Calculated properties

r2SCAN ΔSCF on r2SCAN+rVV10 geometries predicts that a Co atom (in C12H10Co2O6; bonded to 6 C and Co) of reacted dicobalt hexacarbonyl tert-butylacetylene (rearranged) on hydroxylated (-111) surface of monoclinic ZrO2 with 4.5 bridging OH groups per nm² (0.75 nm⁻² coverage) (remark: its lab check passed, but had no case like this; its calibration, in a metal, may not carry over; other products may be lower; less sure for a transition metal in a compound) has a Co 2p3/2 binding energy (referenced to the vacuum level of the adsorbate-free surface, calibrated to one measured line) of 786.00 eV.